Simulation summary

According to SevenNet-l3i5 (machine-learned potential), SrCuTeO6 in P-31m has an E<sub>f</sub> of -1.1 eV/atom.